G0W0 with the Bethe-Salpeter equation (from r2SCAN) run on Ba2Si5N8 (space group Pmn2_1) finished: computed electron–hole binding energy counted in the optical gap E_opt = 0.46 eV
the Wannier-Mott model (on r2SCAN's masses and permittivity) run on defect chalcopyrite HgIn2Te4 (space group I-4) (remark: by the Wannier-Mott model) finished: computed electron–hole binding energy counted in the optical gap E_opt = 0.01 eV
the Wannier-Mott model (on r2SCAN's masses and permittivity) run on ScInS3 (space group I4_1/amd) (remark: by the Wannier-Mott model) finished: computed electron–hole binding energy counted in the optical gap E_opt = 0.12 eV